Ba incorporated on the Sr sublattice (BaSr) in SrAu<sub>4</sub>Sn (F-43m) (on 1 of 4 sublattice sites) was studied in hybrid DFT (HSE06) (remark: doubtful: it includes the strain energy of another functional's geometry), where its ΔE<sub>sub</sub> equals 0.24 eV.